DFT results

substitutional N on an O site near the amorphous SiO2/amorphous InGaZnO4 interface, distance to interface 1 = 5.5 Å, in a-SiO2, Si coordination number 2 by TASK (remark: one site in one model; a metastable level in HSE06; not converged with the cell's size; the same calculation in HSE06 missed its lab check) → transition level above valence band of amorphous InGaZnO4 (+2/+1) 0.49 eV
ZnO (P63mc) with As on 6.25% of the Zn sites (2.6×10²¹ cm⁻³), periodic array of neutral dopants, at the undoped r2SCAN lattice, site symmetry m, no spin-orbit coupling by r2SCAN (remark: not checked against measurements; one dopant per cell can't show mixed charge states) → number of free electrons per dopant 1